## antipolar orthorhombic (Pbca) Hf0.5Zr0.5O2 with uncompensated vacancies on 1.56% of the O sites, clamped to the polar phase's (001) plane at -2% biaxial strain, in its own lowest orientation, one quasi-random Hf16Zr16O63 cell
HSE06 on r2SCAN+rVV10 geometries results
remark: not checked against measurements
relative energy (polar Pca2_1 film = 0): -44.0 meV per formula unit

## wurtzite AlN doped with 4.17% B on the cation sites, (0001) film at 0% biaxial strain, one quasi-random Al46B2N48 cell, single domain
DFT-PBEsol results
remark: not checked against measurements
elastic stiffness constant C11: 386 GPa
elastic stiffness constant C12: 138 GPa
elastic stiffness constant C13: 109 GPa
elastic stiffness constant C33: 362 GPa
elastic stiffness constant C44: 114 GPa

## bare (100) face of TiN, reaction [CH3O]* + Ru(dmbd)(CO)3 → [CH3O]Ru(dmbd)(CO)2* + CO (Ru(dmbd)(CO)3 = tricarbonyl(2,3-dimethylbutadiene)ruthenium) at a full inhibitor layer of trimethoxy(propyl)silane (bound by Si(nPr)(OMe)3 → SiC5H13O2* + CH3O*; 1.7 per nm²), 1.78 nm² cell, gas at 10 Pa
transition-state theory on optB88-vdW//r2SCAN+rVV10 results
remark: not checked against measurements; with estimated vibrations
log10 of the backward rate constant (s⁻¹) at 250 °C: 5.1
lg of the reactive collision probability at the surface at 250 °C: -23.6

## H loss from CH3NH* to give CH2NH* and H* on Si-terminated C49-TiSi2(021) (a axis shortest, b axis longest)
r2SCAN+rVV10//rev-vdW-DF2 results
remark: the same calculation in rev-vdW-DF2 missed its lab check
activation barrier relative to the adsorbed reactant: 1.59 eV

## monoclinic InGaZnO4 [P2/m, #10], nearest-neighbor V(Ga)–V(O) pair, Ga and Zn ordered in rows, charge 0, spin 1/2, on the O site with 2 Ga and 2 Zn at a mean 1.99 Å, about C1 symmetry, nucleus: In with 6 O at 2.10 to 2.26 Å, 4.75 Å from the atom with the most spin
DD-PBE0 on HSE06 geometries results
remark: the isotropic part lacks core polarization
indium-115 isotropic HFC constant: -12.4 MHz
axial hyperfine parameter b for indium-115 (with A∥ = a + 2b): 0.45 MHz

## amorphous indium gallium zinc oxide (In:Ga:Zn = 2:3:1 in atomic ratio) with interstitial oxygen, at a site where it rests at charge 0 as a peroxide ion, with O bonded to In at 2.10 Å, In at 2.13 Å, and O bonded to Ga at 1.91 Å, In at 2.33 Å, Fermi level at the conduction band minimum, against ½O2
hybrid DFT (HSE06) results
remark: a learned potential made the glass; not checked against measurements, and a related check on crystals missed; a single hole may be bound too weakly; one site in one model; a lower form of another sort isn't counted
formation energy at charge -1: 0.51 eV

## bare Ru(0001), reaction Hf(NMe2)4 → Hf(NMe2)3* + NMe2* (Hf(NMe2)4 = tetrakis(dimethylamido)hafnium) at a full inhibitor layer of N,N-dimethylaniline (bound by PhNMe2 → C8H10N* + ½ H2; 1.9 per nm²), 1.57 nm² cell
rev-vdW-DF2//r2SCAN+rVV10 results
remark: not checked against measurements; from a constrained structure, not a true saddle; the inhibitors move aside, over an unknown barrier
E_TS relative to the separated reactants: 1.53 eV
energy barrier with respect to the adsorbed state: 2.30 eV
shift of the transition-state energy by the inhibitor, inhibited less uninhibited surface, each at its best site: 4.09 eV

## TiN(001)–amorphous HfO2–TiN(001) junction with O added at an areal density of 5.2 nm⁻², Hf atom (bonded to 7 O at 2.06 to 2.34 Å and 1 N at 2.75 Å; bonded to the added N; 3.4 Å into the amorphous HfO2 from the electrode's outer plane) at N on O's site (2.1 Å into the amorphous HfO2 from the electrode's outer plane) in a stack
r2SCAN ΔSCF results
remark: atoms' shifts narrowly missed their lab check; one small model of the interface; the stack has a lower, rebuilt form; the oxide's binding energies are probably too high
Hf 4f binding-energy shift from gaseous HfF4 (Fermi-level reference for the solid, vacuum-level reference for the gas): -8.24 eV

## the gas-phase abstraction In(CH3)3 + H → In(CH2)(CH3)2 + H2
PBE0-D3(BJ)//ωB97X-D3(BJ) results
Δ_rH(298 K): -8.1 kJ/mol

## Pca2₁ ZrO2 with 6.25% Si on the cation sites, clamped to the polar phase's (001) plane at 0% biaxial strain, in its own lowest orientation, one quasi-random Zr30Si2O64 cell
r2SCAN+rVV10 results
mean Si charge state from Bader partitioning, positive for electron loss: 3.30 e
mean Zr charge state from Bader partitioning, positive for electron loss: 2.69 e
mean O charge state from Bader partitioning, positive for electron loss: -1.36 e

## 4H-SiC(0001), with one H on each top Si atom, reaction Si-H* + SiMe3(NMe2) → Si-SiMe3* + HNMe2 (ligand exchange on a hydrogen-ended surface), 0.98 nm² cell
HSE06-D3(BJ)//r2SCAN+rVV10 results
remark: not checked against measurements; on the hexagonally stacked one of this polytype's two terraces
activation energy with respect to the adsorbed reactant: 2.71 eV
E_TS relative to separated reactants: 2.16 eV
reverse activation barrier measured from the adsorbed final state: 1.99 eV
energetic span of the reaction path, desorption included (largest rise from any state to a later one): 2.71 eV

## amorphous Si3N4 film surface with NH2 and NH site densities of 4.3 and 4.3 nm⁻², respectively, reaction [C2H3O2]* + Ru(dmbd)(CO)3 → [C2H3O2]Ru(dmbd)(CO)2* + CO (Ru(dmbd)(CO)3 = tricarbonyl(2,3-dimethylbutadiene)ruthenium) at a full inhibitor layer of acetic acid (bound by AcOH + NH2* → C2H3O2* + NH3; 4.3 per nm²), 1.16 nm² cell, gas at 10 Pa
transition-state theory on r2SCAN+rVV10 results
remark: not checked against measurements; from a constrained structure, not a true saddle; its edge-sharing tetrahedra may be unusually reactive; one patch of a glass that a learned potential made; the slab has a lower form; the true top may be higher; with estimated vibrations
log10(A / s⁻¹) for the reaction from the adsorbed state at 250 °C: 11.0
base-10 logarithm of the unimolecular rate constant from the adsorbed state in s⁻¹ at 250 °C: -7.7

## bare (10-10) face of AlN, C atom (bonded to 2 C and O, and to N of the surface) of intact adsorbed acetylacetone (enol), coverage 1.08 per nm²
HSE06 ΔSCF on r2SCAN+rVV10 geometries results
remark: its lab check passed, but had no case like this; at best metastable, as a reacted form is lower
C 1s core-electron binding energy (CEBE) from the adsorbate-free substrate's vacuum level on a scale anchored to one measured line: 293.05 eV

## single Sb adatom on a free-standing pristine hexagonal SiO2 bilayer, at the transition state for passing through
r2SCAN+rVV10 results
remark: the top is a crossing of two electronic states
ΔE_def(sheet): 0.48 eV

## zinc blende Ge0.5Si0.5, Y(Si)
r2SCAN with HSE06 band edges results
remark: not converged with the cell's size; a charge may not be stable; this method missed its lab check on levels
ZPL (e⁻ capture at q = 0): 0.65 eV
lattice relaxation energy for electron capture by the 0 charge state: 0.24 eV
⟨ħω⟩ (e⁻ capture, initial q = 0): 18 meV
lower-bound estimate of the Huang–Rhys parameter S for electron trapping in charge state 0: 13.5
classical energy barrier to non-radiative electron capture by the defect in charge state 0: 0.17 eV
PL band width W(300 K) for electron capture by the 0 state: 0.27 eV

## H2O2 adsorbed on hydroxylated rutile SnO2(110), with 4.7 terminal OH and 4.7 bridging OH per nm², coverage 0.78 per nm², intact
r2SCAN+rVV10 results
length of the shortest O-H···O H-bond, measured from the surface H atom to the acceptor: 1.71 Å
largest O-H bond length change upon adsorption: 0.024 Å
largest Δr(O–O) upon adsorption: -0.001 Å